DFT results

RhPdZn<sub>2</sub> [Fm-3m] was studied in r²SCAN, where its K<sub>0</sub> equals 181 GPa.

Co2SiPN4 [I-4] was studied in r²SCAN, where its heat of formation equals -0.5 eV/atom.